First-principles data

Calculations on rhombohedral Sc4Rh2CoPd (R-3m, #166) with r2SCAN+rVV10 (remark: doubtful: a missing or small moment may come from starting with too little spin, or none) yield a density of states within about 0.4 eV of the Fermi level of 0.553 states/eV per atom.
With PBEsol, we obtain for orthorhombic CaZnS2 (Pmmn, #59) a hole mass (harmonic mean over directions) of 0.467 m_e.
Calculations on a neutral vanadium-on-W antisite (site 2 of 2) in monoclinic WVS2Se2 (Pm, #6) (relative to the pure elements, supercell of 24 atoms) with PBEsol (remark: doubtful: it includes the strain energy of another functional's geometry) yield a formation energy of -0.18 eV.
With PET-OMAD-S (machine-learned potential), we obtain for orthorhombic ordered Hf0.5Ti0.5Te2 (Imma, #74) a bulk modulus of 38 GPa.